Calculated properties

| compound | symmetry | case | method | remark | result | lab value |
|---|---|---|---|---|---|---|
| zinc-blende ZnSe | F-43m | -1.5% biaxial strain in the (001) plane | GW (G0W0@PBEsol) | - | calculated band gap Eg 2.07 eV | unstrained ZnSe (zincblende, F-43m): band gap 2.7 eV (298 K) |
| BiInO2Te | I4mm | - | SevenNet-l3i5 (machine-learned potential) | - | V/N 19.5 A^3/atom | - |
| 3C-CSi | - | under uniaxial strain of +1.5% in the [110] direction | DFT-PBE | - | calculated Eg (direct) 4.402 eV | unstrained CSi (3C, F-43m): smallest direct gap 6.0 eV (298 K) |
| WMoSe4 | - | sheet, +1% biaxial strain in its plane | Stillinger-Weber (force field) | - | E_strained − E_unstrained 2.728 meV/atom; average in-plane stress (tensile positive) 1.379 N/m | - |
| orthorhombic HfNb2Si8Zr | Imm2 | - | MACE-MPA-0 (machine-learned potential) | without LO-TO splitting | maximum zone-center phonon frequency (no LO-TO splitting) 397 cm^-1 | - |
| monoclinic Ge2SnTe3 | Cm | - | HSE06@PBE | - | calculated Eg (direct) 0.759 eV | - |
| As3P3Si4Sn2 | - | two-dimensional crystal | HSE06@PBE | - | electron affinity χ 3.60 eV | - |
| SnSi5C6 | Pm | +1.5% biaxial strain in the (001) plane | GFN1-xTB (tight binding) | - | V/N 11.8 A^3/atom | - |
| thortveitite-type In2Ge2O7 | C2/m | at 7.5 GPa | HSE06@PBE | - | calculated Eg (direct) 3.878 eV | In2Ge2O7 (C2/m) at ambient pressure: band gap 4.43 eV |
| tetragonal BiNbSi | P4/nmm | - | DFT-PBEsol | - | ΔHf -0.29 eV/atom | - |
| rhombohedral Al7Mo6 | R-3m | - | DFT-PBEsol | - | V/N 14.7 A^3/atom | - |
| tetragonal As2Hg4S | P4/mmm | - | DFT-PBE | - | calculated density 9.100 g/cm3; ⟨dNN⟩ 2.817 Å; lattice parameter a 5.647 Å; lattice parameter c 5.632 Å; average distance from the Hg site to its first coordination shell 2.821 Å | - |
| Ni | - | alternating spin-up and spin-down (001) planes | DFT-PBE | doubtful: the average over energy may be far from the value at the Fermi level itself, and can even change the other way | DOS near EF (about ±0.4 eV) 2.151 states/eV per atom | - |
| orthorhombic CoCuGe2 | Pmn21 | - | PET-OMat-S (machine-learned potential) | - | ΔHf -0.05 eV/atom | - |
| In2GaPAs2 | Cm | -1% biaxial strain in the (001) plane | DFT (LDA) | - | E_strained − E_unstrained 1.814 meV/atom; mean in-plane stress (negative in compression) -1.172 GPa | - |
| β-N4Sn3 | - | - | revPBE+D3(BJ) | - | ΔHf 0.24 eV/atom | - |
| LiGeH3O3 | Pna21 | - | PBEsol0 | - | calculated Eg (direct) 6.195 eV | - |
| tetragonal AlGaSb2 | P-4m2 | - | DFT (LDA) | - | V/N 28.3 A^3/atom | - |
| monoclinic CdNiPt2 | C2/m | under biaxial strain of +0.5% in the (010) plane | DFT (LDA) | - | longest Pt bond length in the first coordination shell 2.819 Å; strain perpendicular to the (010) plane -0.505 % | - |
| monoclinic PS2ScTe2 | C2 | - | DFT (LDA) | doubtful: it includes the strain energy of another functional's geometry | ΔHf -0.64 eV/atom | - |
| CoIrPt2CuAl5 | Pm | - | DFT-PBEsol | - | calculated density 10.54 g/cm3; ⟨dNN⟩ 2.537 Å; lattice parameter a 6.659 Å; lattice parameter b 2.964 Å; lattice parameter c 6.706 Å; conventional unit cell angle β 90.44 ° | - |
| orthorhombic AuCuNi4Sn2 | Amm2 | under uniaxial strain of -1% in the [100] direction | DFT-PBEsol | - | V/N 13.6 A^3/atom | - |
| Ag3In2Sn | P4/mmm | +1.5% uniaxial strain along [100] | DFT (r2SCAN) | - | lattice parameter c 12.87 Å; calculated density 8.869 g/cm3; ⟨dNN⟩ 3.049 Å; smallest first-neighbour distance of silver 3.039 Å; longest Ag bond length in the first coordination shell 3.161 Å; average strain perpendicular to the loading direction -0.563 % | - |
| AlF3 | Pm-3m | - | DFT (r2SCAN) | - | calculated Eg (direct) 9.435 eV | AlF3 (R-3c): band gap 11.0 eV (approximate value) |